DFT results

Crystal	Space group	Functional	Largest sphere-integrated Co moment magnitude [μB]
CoHPO3·H2O	Pca21, No. 29	HSE06 hybrid DFT	2.65